Calculated properties

Task: estimate the DFT (r2SCAN) result for tetragonal MgPt3Ti2 (P4/mmm, tetragonal).
Answer: plasma frequency 4.88 eV, rms Fermi velocity 5.70 ×10⁵ m/s, resistivity times mean free path 12.5 ×10⁻¹⁶ Ω m², lowest plasma frequency 4.79 eV, highest plasma frequency 5.05 eV and resistivity times mean free path along best axis 11.9 ×10⁻¹⁶ Ω m²

Q: What does r²SCAN+rVV10 give for tetragonal Ag4Ba2Sb3Sn (P-4m2, tetragonal)?
A: The wavelength (dip in reflectance) is 630 nm and the reflectance (dip in reflectance) is 34 %.

Q: What does r²SCAN+rVV10 give for rhombohedral I6In2Pb (R3, rhombohedral)?
A: The mean Bader charge (Pb) is 1.03 e, the mean Bader charge (In) is 0.94 e and the mean Bader charge (I) is -0.48 e.

Task: estimate the DFT (r2SCAN) result for V3Mn (Cmcm).
Answer: reflectance (450 nm) 52 %, reflectance (550 nm) 55 %, reflectance (633 nm) 56 % and reflectance (650 nm) 56 %

Task: estimate the DFT (r2SCAN) result for tetragonal Al2GeNi5 (I4/mmm, tetragonal).
Answer: bulk modulus 190 GPa

Task: estimate the DFT (r2SCAN) result for tetragonal CaSn2Sr2 (P4/mbm, tetragonal).
Answer: shear modulus 25.2 GPa, Young's modulus 60.5 GPa, Poisson ratio 0.20, density 4.25 g/cm³, hydrostatic bulk modulus 33.6 GPa and universal anisotropy index 0.34

Task: estimate the DFT (r2SCAN) result for cubic AlF6In2Na (Fm-3m, cubic).
Answer: nearest neighbours (Al–F) 1.82 Å, nearest neighbours (Na–F) 2.33 Å and nearest neighbours (In–F) 2.95 Å

Task: estimate the r²SCAN+rVV10 result for NiPo2 (P-3m1).
Answer: reflectance (450 nm) 55 %, reflectance (550 nm) 69 %, reflectance (633 nm) 72 % and reflectance (650 nm) 72 %